With DFT-HSE06, we obtain for Ir replacing In in ordered In0.25Al0.75P in P-43m (ordered alloy) (remark: spin-orbit coupling matters here, and is left out; less sure for a partly filled d or f shell; the host's gap may be too narrow) a transition level above valence band (+2/+1) of 0.31 eV, a transition level below conduction band (+2/+1) of 2.09 eV, a transition level above valence band (+1/0) of 0.95 eV, a transition level below conduction band (+1/0) of 1.45 eV, a transition level above valence band (0/-1) of 1.40 eV and a transition level below conduction band (0/-1) of 1.01 eV.